Simulation summary

* gaseous LaMeCl2, name: dichloro(methyl)lanthanum: ωB97X-D3(BJ) Hirshfeld charge on the La atom 0.98 e, Hirshfeld charge on the methyl ligand -0.29 e, Hirshfeld charge on each Cl atom -0.34 e